Within rev-vdW-DF2, the band of the C-H stretch of CH3 bonded to Mo and Si (the lower in wavenumber of 2 such; 2 modes per cell) at the reacting site after the step SiMe3(NMe2) → SiMe3* + NMe2* on clean (110) surface of molybdenum (slab model with a cell area of 1.1 nm²) (remark: not checked against measurements; the product may have lower forms) is found to have an IR intensity per cell with the field normal to the surface of 0.4 km/mol.
Within HISS, an O interstitial defect near the HfO2–GaN(0001) interface (3.5 Å into the amorphous HfO2 from interface 1, the Ga face, (0001), of GaN against HfO2, bonded to 3 Hf + 1 O at charge 0, bonded to 4 Hf at charge -2, Fermi level at the VBM of GaN, against O2 molecules) (remark: one site in one model; includes a wider rearrangement of the stack; not converged with the cell's size; not checked against measurements) is found to have an E_form(q = 0) of 0.94 eV and an E_form(q = -2) of 2.71 eV.
Within HSE06 on r2SCAN geometries, an O atom (of a hydroxyl; neighbours In at 2.18 Å (which has 5 O), In at 2.22 Å (4 O), In at 2.59 Å (6 O); H at 0.991 Å; 0.99 Å from the defect) at an O vacancy holding two H (charge +2; as one H on metal and a hydroxyl; the missing O was bonded to 4 In; nearest metals In at 1.9 Å, In at 2.4 Å, In at 2.5 Å, In at 2.9 Å and Zn at 3.5 Å) in amorphous In-Zn-O with In:Zn = 2:1 (remark: such values missed their lab check; a learned potential made the glass) is found to have a ¹⁷O QCC (C_Q) of -4.13 MHz and an asymmetry parameter of the nuclear quadrupole interaction of 0.87.
A substitutional Os impurity at the Al site in alpha-Al2O3 (space group No. 167) (charge 0, spin 1/2, about C3 symmetry, nucleus: Al with 6 O at 1.85 to 1.97 Å, 2.81 Å from the atom with the most spin, mean of 3 alike) was studied in PBEsol on HSE06 geometries (remark: the isotropic part lacks core polarization), where its ²⁷Al isotropic hyperfine coupling constant equals 7.42 MHz and its ²⁷Al dipolar hyperfine coupling b (A∥ = a_iso + 2b) equals 0.72 MHz.
Within DD-r2SCAN, a substitutional Nb impurity at the Hf site complexed with interstitial H in m-HfO2 (ground-state structure at each charge state q) (remark: not checked against measurements) is found to have a relaxation volume ΔV_rel of the +1 charge state, Fermi energy at the valence band edge of -1.8 Å3 and a ΔV_rel (q = +1, EF = EC) of -0.6 Å3.
Within ωB97M-V//r2SCAN+rVV10, the reaction O-H* + O-Zr(NMe2)3* → (O)2Zr(NMe2)2* + HNMe2 (later ligand exchange; following O-H* + Zr(NMe2)4 → O-Zr(NMe2)3* + HNMe2; the grafted Zr is bonded to one O and two OH of the surface) on hydroxylated hexagonal La2O3(0001) with a surface OH concentration of 10.0 × 10¹⁴ cm⁻² (1.20 nm² simulation cell) (remark: r2SCAN+rVV10 missed its lab check on barriers) is found to have a barrier height of 0.36 eV, a barrier for the back reaction of the adsorbed products of 0.84 eV and an overall energy barrier including desorption (largest rise from any state to a later one) of 0.78 eV.
Within r2SCAN ΔSCF on r2SCAN+rVV10 geometries, a Si atom (in C4H12NSi; bonded to 2 H and N, and to Ge of the surface) of the adsorbed product of the step SiH2(NEt2)2 → SiH2(NEt2)* + NEt2* on clean (100) surface of germanium with p(2×2) ordering of buckled dimers (at a coverage of 0.78/nm²) (remark: its lab check passed, but had no case like this; the product may have lower forms) is found to have a Si 2p3/2 BE (vs. E_vac of the adsorbate-free surface, one-point calibration to experiment) of 104.94 eV.
the reaction chd* → cyclo[CH2CHCHCHCHCH]* + H* on Ir(111) precovered with 1.9 (Cp) per nm² (1.61 nm² cell, chd: 1,3-cyclohexadiene) was studied in RPBE//rev-vdW-DF2 (remark: the layer has a lower arrangement that the search missed), where its activation energy from the adsorbed reactant equals 0.78 eV.
An O atom (bonded to 1 Ga and 3 Zn; 2.99 Å from the defect) at an O vacancy holding two H (charge +2; as one H on metal and a hydroxyl; the missing O was bonded to 1 Ga and 3 Zn; nearest metals Zn at 1.7 Å, Zn at 2.0 Å, Zn at 2.9 Å, Ga at 3.0 Å and Zn at 3.1 Å) in amorphous Ga-Zn oxide (Ga:Zn = 1:2) was studied in r²SCAN (remark: not checked against measurements; a learned potential made the glass; includes a lasting rearrangement of the glass; without the cell's charged background, about 0.2 eV higher per unit of positive charge; with the core hole its sign may differ), where its O 1s binding energy shift in the initial-state approximation, relative to the O mean in the pristine film equals 0.20 eV and its change in the atom's initial-state O 1s binding energy on introducing the defect equals 0.02 eV.
Within ωB97X-V, the transition state for conversion of ReCl5 and HI into ReCl4I and HCl by homogeneous vapor-phase protonolysis (triplet pathway) is found to have an imaginary frequency ν‡ (absolute value) of 696 cm-1, a net Hirshfeld charge on the first reactant moiety of -0.06 e and an excess of spin-up over spin-down electrons on the first reactant's atoms of 1.99.
An O atom (bonded to 3 In and 1 Ga at 1.88 to 2.61 Å) in amorphous In-Ga-Zn oxide (In:Ga:Zn = 4:1:1) (defect-free, quenched sample 6) was studied in HSE06 on r2SCAN geometries (remark: such values missed their lab check; a learned potential made the glass; the sign means little, as η is near 1), where its ¹⁷O QCC (C_Q) equals 2.09 MHz.
Within HSE06 (relaxed in HSE06), Cl on O's site in amorphous Ga-Zn oxide (Ga:Zn = 2:1) (at an O site originally bonded to Ga at 1.94 Å, Zn at 1.97 Å, Zn at 1.98 Å, Ga at 2.13 Å, Fermi level at the conduction band minimum, against ½Cl2 and ½O2) (remark: a learned potential made the glass; not checked against measurements; one site in one model) is found to have an E_form, charge state +1 of 2.27 eV.
Within HSE06 on r2SCAN geometries, an In atom (bonded to 5 O; 3.74 Å from the defect) at an O vacancy with one H 2.3 Å away (charge +1; as H on metal; the missing O was bonded to 1 In, 1 Ga and 1 Zn; the metals nearest to the vacant site are In at 2.1 Å, Zn at 2.4 Å, Ga at 3.3 Å, In at 3.5 Å and Zn at 3.7 Å) in low-density amorphous structure of InGaZnO4 at 5.24 grams per cubic centimetre (remark: such values missed their lab check, which had only other elements; a learned potential made the glass; includes a lasting rearrangement of the glass) is found to have a ¹¹⁵In C_Q of 269 MHz.
Within HSE06 ΔSCF on r2SCAN+rVV10 geometries, a Si atom (in Cl3Si; bonded to 3 Cl, and to In of the surface) of the adsorbed product of the step Si2Cl6 → SiCl3* + SiCl3* (SiCl3 = trichlorosilyl) on clean InP(110) (at a coverage of 0.68/nm²) (remark: its lab check passed, but had no case like this; the product may have lower forms) is found to have a Si 2p3/2 BE (vs. E_vac of the adsorbate-free surface, one-point calibration to experiment) of 107.00 eV.
the gas-phase ion-pair formation e⁻ + TiCp(OH)2 → TiCp(OH)⁺ + OH⁻ + e⁻ was studied in CCSD(T)//ωB97X-D3(BJ) (remark: not checked against measurements), where its thermodynamic energy threshold E_thr at 0 K equals 9.33 eV.
Within HSE06 on r2SCAN geometries, an O atom (bonded to 2 In and 1 Zn; 1.64 Å from the defect) at interstitial H (charge +1; as a hydroxyl; nearest metals In at 2.5 Å, In at 2.6 Å, In at 2.7 Å, In at 2.8 Å and Zn at 2.9 Å) in amorphous In-Zn oxide (In:Zn = 5:1) (remark: such values missed their lab check; a learned potential made the glass; the sign means little, as η is near 1) is found to have a ¹⁷O QCC (C_Q) of 3.39 MHz.
atomic I adsorbed on Si-terminated TaSi2(10-12) precovered with 7.9 CH3 per nm² (1.53 nm² cell) was studied in r2SCAN+rVV10//rev-vdW-DF2 (remark: the same calculation in rev-vdW-DF2 missed its lab check on clean surfaces; the surface itself rearranges; an adsorbed state may be short-lived; the layer has a lower arrangement that the search missed), where its E_ads (negative if bound) equals -2.37 eV and its adsorption energy relative to that on the clean surface (positive = destabilized) equals 0.44 eV.
Interstitial H in cubic BN (charge 0, C3v symmetry, local vibrational mode: the only one, mainly a stretch of N-H) was studied in r²SCAN, where its fraction of the mode's kinetic energy localized on the defect's H atom equals 0.96, its fractional contribution to the kinetic energy of the mode from one nitrogen atom located 1.06 Å from the defect hydrogen equals 0.03 and its displacement angle θ relative to ⟨111⟩ (defect H) equals 0 °.
gaseous SbMe2(iPr) (name: isopropyldimethylantimony) was studied in G0W0@ωB97X-D3(BJ)//ωB97X-D3(BJ), where its binding energy of occupied level 1, counted from the highest, with levels of like energy grouped equals 8.4 eV.
Within r2SCAN+rVV10//rev-vdW-DF2, atomic Si adsorbed on Ni-terminated δ-Ni2Si(100) (axes b < a < c) precovered with 15.3 Si per nm² (periodic surface cell of 1.05 square nanometres) (remark: the same calculation in rev-vdW-DF2 missed its lab check on clean surfaces) is found to have a formation energy relative to SiH4(g) and H2(g) of 0.13 eV.
The reaction Si-O + H2S → Si-SH + H-O of one molecule with one Si-O bond in BPSG dielectric containing three boron and two phosphorus atoms per 14 silicon atoms (represented by Si28B6P4O75) (for a single site chosen for its low-energy transition state, bond length 1.66 Å, the Si under attack bound to 4 O and the departing O to 1 P and 1 Si at 123° to that bond) was studied in r2SCAN on r2SCAN+rVV10 geometries (remark: not checked against measurements; the glass is a bond-switching model; other bonds change too; includes a lasting rearrangement of the glass), where its reactant complex energy with respect to the isolated molecule and the empty glass equals 0.11 eV.
Ge–O scission by OH⁻(aq) in the Ge(OH)3-OSiH3 cluster representing the oxide of SiGe (2 additional explicit water molecules, 1 M etchant, associative mechanism) was studied in LC-ωPBE-D3(BJ)/SMD//B3LYP-D4 (remark: this method missed its lab check; the change with temperature is unreliable), where its log₁₀(k_TST/s⁻¹) per bond (80 °C, [etchant] = 1 M) equals 6.9.
Within ωB97X-D3(BJ), the gas-phase abstraction Ga(C2H5)3 + F → Ga(C2H4)(C2H5)2 + HF is found to have a Hirshfeld partial charge on the Ga atom of the first product of 0.42 e, a length of the newly formed F–H bond in the second product of 0.93 Å, a Mayer bond index for the F-H bond formed in the second product of 0.97 and a net charge on F in the second product from Hirshfeld population analysis of -0.22 e.
Within RPBE, Br diffusion along the Σ11 symmetric tilt grain boundary of fcc Rh with boundary plane (113) and tilt axis [1-10] (remark: the same calculation in r2SCAN missed its lab check) is found to have an energy penalty for substitutional occupancy by Br relative to its most stable state there of 0.00 eV, an energy difference between the substitutional Br–vacancy pair on Rh sites and the most stable state of Br there of 0.40 eV and a relative energy of the Br interstitial or interstitialcy, referenced to the most stable Br state there of 2.54 eV.
Within ωB97M-V//ωB97X-D3(BJ), the gas-phase ion-pair formation e⁻ + Mo(NMe2)2 → Mo(NMe2)⁻ + NMe2⁺ (rearranged) + e⁻ (remark: not checked against measurements) is found to have a thermodynamic energy threshold E_thr at 0 K of 8.21 eV.
Within HSE06 ΔSCF on r2SCAN+rVV10 geometries, a C atom (in C5H5; bonded to H and 2 C; one of 4 alike) of reacted MgCp2 (split into C5H5Mg (on N and Si) and C5H5 (on Si)) on pristine (0001) facet of β-phase Si3N4 (at a coverage of 0.67/nm²) (remark: not checked against measurements; the surface is metastable, as it has a lower form; other products may be lower) is found to have a C 1s binding energy minus that of C bonded to H, 2 C and Mg in gaseous MgCp2 of -0.37 eV.
Within PBEsol ΔSCF on r2SCAN+rVV10 geometries, an N atom (in NH2; bonded to 2 H, and to Ga of the surface; accepting an H bond from O) of the adsorbed product of the step OH* + NH3 → NH2* + H2O on hydroxylated β-Ga2O3(010) at a terminal OH coverage of 5.8 nm⁻² and a bridging OH coverage of 5.8 nm⁻² (at a coverage of 0.73/nm²) (remark: not checked against measurements; the product may have lower forms) is found to have a N 1s BE shift from N with 3 bonded H neighbors in NH3 vapor of -2.37 eV.
Within ωB97X-D3(BJ), the TS of the silylation HfI4(g) + SiHCl3(g) → Hf(SiCl3)I3(g) + HI(g) (singlet reaction channel) is found to have a breaking Hf–I bond length of 2.98 Å, a breaking-bond Hf-I MBO of 0.49, a breaking H–Si bond length of 2.14 Å, a breaking-bond H-Si MBO of 0.12, a distance between the Hf and Si atoms of the bond being made of 2.74 Å and a Mayer bond index for the forming Hf-Si bond of 0.61.
Within HSE06, a substitutional Mn impurity at the Ti site in rutile (TiO2) (charge 0, spin 3/2, about D2h symmetry, nucleus: Ti with 6 O at 1.93 to 1.99 Å, 2.93 Å from the atom with the most spin, mean of 2 alike) (remark: hardly checked against measurements for such a metal) is found to have an isotropic HFCC of titanium-47 of -2.06 MHz and an axial component of the ⁴⁷Ti hyperfine tensor, (A∥ − a_iso)/2 of -0.28 MHz.
the aqueous cleavage of the Si-Si bond of Si(SiH3)2(OH)-SiH3 (a cluster model of silicon) by OH⁻ (4 further explicit waters, etchant at 1 mol/L, associative path) was studied in r2SCAN-D4/SMD//B3LYP-D4 (remark: this method missed its lab check; the change with temperature is unreliable), where its log₁₀(k_TST/s⁻¹) per bond (80 °C, [etchant] = 1 M) equals 4.5.
the gas-phase oxidative addition MoHCp(CO)2 + SiH2Cl2 → MoH(SiH2Cl)CpCl(CO)2 was studied in ωB97M-V//ωB97X-D3(BJ) (remark: this method missed its lab check on transition metals' reaction enthalpies), where its ΔH_rxn at 298 K equals -109.1 kJ mol⁻¹, its reaction Gibbs energy ΔrG at 100 °C and 1 bar equals -41.1 kJ mol⁻¹, its reaction Gibbs energy ΔrG at 200 °C and 1 bar equals -22.4 kJ mol⁻¹, its reaction Gibbs energy ΔrG at 300 °C and 1 bar equals -3.8 kJ mol⁻¹ and its reaction Gibbs energy ΔrG at 400 °C and 1 bar equals 14.6 kJ mol⁻¹.
Within HSE06 on r2SCAN+rVV10 geometries, Se-In-In-Te-Te-In-In-Se (bottom to top) In2SeTe bilayer of GaSe-type layers in AbbA BaaB stacking (stacking listed bottom to top, anions in uppercase) (remark: not checked against measurements) is found to have a VB maximum position w.r.t. the vacuum above the slab (at 0.19 of the Γ→K segment) of -5.948 eV, a VBM weight on layer 1 from the bottom of 50 %, a VBM weight on layer 2 from the bottom of 50 %, a conduction band minimum at Γ relative to the top vacuum level of -4.363 eV, a layer-projected weight of the conduction band minimum (CBM) on layer 1 from the bottom of 50 % and a layer-projected weight of the conduction band minimum (CBM) on layer 2 from the bottom of 50 %.